Calculated properties

formula, space group, system, theory, work function [eV]
tetragonal Sc3Pd2(100) slab, P4/mbm, 3.6 Å film, MS1, 3.46